First-principles data

formula & case & method & remark & result \\
\hline
periodic (001) heterostructure of rutile-structured TiO$_{2}$ and ZrO$_{2}$ & 1 and 1 cation planes in turn, stress-free, space group Cmc21 & DD-PBE0 on r2SCAN+rVV10 geometries & not checked against measurements & computed energy gap 4.20 eV \\
m-ZrO$_{2}$ (P21/c) & ε$_{xx}$ = ε$_{yy}$ = -2% referred to the polar phase's (011) plane, this phase's own lowest-energy orientation & HSE06 on r2SCAN+rVV10 geometries & not checked against measurements & computed energy gap 5.51 eV \\
wurtzite GaN with charge-compensating vacancies on 2.08% of cation sites and 2.08% of N sites & fully relaxed Ga$_{47}$N$_{47}$ supercell & r2SCAN meta-GGA & the same calculation in HSE06 missed its lab check & computed energy gap (counting any defect levels) 0.89 eV \\
Sc,Ta-codoped polar orthorhombic Hf$_{0.5}$Zr$_{0.5}$O$_{2}$ (Pca2₁) with 6.25% Sc and 6.25% Ta on the cation sites & mechanically free, single SQS configuration Hf$_{14}$Zr$_{14}$Sc$_{2}$Ta$_{2}$O$_{64}$, uniform polarization flip, spacer layers turn polar and polar layers turn into spacers & HSE06 on r2SCAN+rVV10 geometries & another path to the same state is lower & computed energy gap (at the transition state) 5.76 eV \\
Hf$_{0.5}$Zr$_{0.5}$O$_{2}$ (Pca2₁) doped with Ce at 12.5% of the cation sublattice & zero stress, one Hf$_{14}$Zr$_{14}$Ce$_{4}$O$_{64}$ special quasirandom structure (SQS) & HSE06 hybrid DFT & not checked against measurements & computed energy gap (counting any defect levels) 4.00 eV \\
polar orthorhombic (Pca21) HfO$_{2}$ with Al on 6.25% of the cation sites and compensating vacancies on 1.56% of the O sites & film orientation (111), biaxial strain 0%, one Hf$_{30}$Al$_{2}$O$_{63}$ SQS, switching path: uniform, via tetragonal & HSE06 on r2SCAN+rVV10 geometries & the tetragonal structure is distorted & computed energy gap (at the transition state) 5.43 eV \\
(110)-oriented rock-salt SrO/BaO superlattice & 2 and 1 cation planes in turn, stress-free, space group Immm & DD-PBE0 on r2SCAN+rVV10 geometries & not checked against measurements & computed energy gap 4.64 eV \\
rock salt AlN with Mg on 25% of the cation sites and Ta on 12.5% of the cation sites & stress-free, one quasi-random Al30Mg12Ta6N48 cell & HSE06 on r2SCAN+rVV10 geometries & this method missed its lab check & computed energy gap (counting any defect levels) 2.36 eV \\
AlN (wurtzite), In content 16.7% of cation sites & (0001)-oriented film at +3% epitaxial strain, biaxial, one Al$_{40}$In$_{8}$N$_{48}$ special quasirandom structure, uniform switching through the hexagonal layered (h-BN-type) phase & HSE06 on r2SCAN+rVV10 geometries & - & computed energy gap (at the transition state) 3.53 eV \\
tetragonal (P42/nmc) ZrO2 with Mg on 6.25% of the cation sites and compensating vacancies on 3.12% of the O sites & clamped to the polar phase's (001) plane at -2% biaxial strain, in its own lowest orientation, one quasi-random Zr30Mg2O62 cell & DFT (PBEsol) & not checked against measurements & computed energy gap (counting any defect levels) 3.92 eV \\
rutile modification of TiO$_{2}$ & P21/c phase, (101) film under 25% of the coherent epitaxial strain for RuO$_{2}$ & DD-PBE0 on r2SCAN+rVV10 geometries & not checked against measurements & computed energy gap 3.01 eV \\
polar orthorhombic (Pca21) ZrO$_{2}$ with Ga on 12.5% of the cation sites and compensating vacancies on 3.12% of the O sites & (111) film, in-plane biaxial strain +2%, a single quasi-random Zr$_{28}$Ga$_{4}$O$_{62}$ configuration & r2SCAN meta-GGA & not checked against measurements; the polar phase is strongly distorted & computed energy gap (counting any defect levels) 4.11 eV \\
polar orthorhombic (Pca21) ZrO$_{2}$ with Y on 6.25% of the cation sites and compensating vacancies on 1.56% of the O sites & (001) film, in-plane biaxial strain +3%, a single quasi-random Zr$_{30}$Y$_{2}$O$_{63}$ configuration & HSE06 on r2SCAN+rVV10 geometries & not checked against measurements & computed energy gap (counting any defect levels) 4.84 eV \\
(21$\bar{3}$0)-plane 180° domain wall of wz-AlN & an IDB* broken by a kink at every 2.5 cells, which steps forward by shifting these kinks along, with both directions across the polar axis strained by -4% & r2SCAN+rVV10 & not checked against measurements; small changes of the gap are unreliable & computed energy gap (of a single domain, on the supercell's k-mesh) 5.34 eV; computed energy gap (with the walls, on the supercell's k-mesh) 5.38 eV; E$_{VBM}$ − E$_{VBM}$(single domain) -0.05 eV; ΔE$_{CBM}$ (vs. single domain) -0.01 eV \\
Ba$_{2}$HfO$_{4}$ (Ruddlesden-Popper) & film orientation: (001), biaxial strain: -2%, SG: I4/mmm & r2SCAN+rVV10 & not checked against measurements & computed energy gap 3.73 eV \\
perovskite SrTiO3 with 1 Ba for Sr in 4 formula units & (001) film clamped to the lattice of SrMoO3, space group Pmm2 & DD-PBE0 on r2SCAN+rVV10 geometries & not checked against measurements; for one orientation of the dopants & computed energy gap 3.53 eV \\